Calculated properties

* bare Ru(0001) slab, surface Ru atom (bonded to H and 9 Ru, and to Si of the adsorbate; 0.1 Å above the adsorbate-free surface's top heavy atom; one of 2 alike) beside reacted SiH2(NHtBu)2 (split into C8H21N2Si (on Ru) and H (on Ru)), surface coverage 0.63 nm⁻²: PBEsol ΔSCF on r2SCAN+rVV10 geometries (remark: its lab check passed, but had no case like this; other products may be lower) Ru 3d5/2 XPS peak position on a Fermi-referenced binding-energy scale calibrated with one measured line 279.61 eV, Ru 3d5/2 core-level shift with respect to the substrate line -0.39 eV